Co₃Cu₇Sb₃ in P6₃, hexagonal by DFT (PBE) => net magnetization 0.05 μB/atom
TiNb₃O₈ in Immm, orthorhombic, -3% biaxial strain in the (001) plane by DFT (r2SCAN) => maximum distance from Ti to its first-shell neighbors 1.940 Å, (001) out-of-plane strain 1.204 %
rock-salt TaC in Fm-3m, +1.5% biaxial strain in the (110) plane by DFT (LDA) => theoretical electronic band gap 0.00 eV
ordered GaTe₀.₇₅Se₀.₂₅ in P3̄m1, trigonal, P-3m1 order with 0% unlike pairs by PBE+D3(BJ) => formation enthalpy -0.35 eV atom⁻¹